{"formula": "chd adsorbed on Mo(110) precovered with 5.3 I per nm²", "case": "1.12 nm² cell, chd: 1,3-cyclohexadiene", "xc": "rev-vdW-DF2", "remark": "the layer rearranges into a higher form than its reference, and a lower one may exist", "minimum adsorbate–surface C–Mo distance [Å]": 2.26, "minimum adsorbate–surface H–Mo distance [Å]": 2.04, "d_max(C-C) within the adsorbate [Å]": 1.53, "length of the C–H bond in the adsorbed state [Å]": 1.15}